Simulation summary

Q: What does HSE06 hybrid DFT give for the P-H pair (P_Si–Hᵢ) in alpha-quartz silicon dioxide (No. 154) (charge +1, spin 1/2, about C1 symmetry, nucleus: H with 1 O at 0.96 Å, part of the defect, 3.22 Å from the atom with the most spin) (remark: this charge is never the stable one)?
A: The ¹H principal hyperfine coupling constant (smallest in magnitude) is -1.14 MHz, the ¹H hyperfine parameter A2 (principal values ordered by magnitude) is -1.52 MHz and the ¹H A-tensor principal component of greatest magnitude is 2.61 MHz.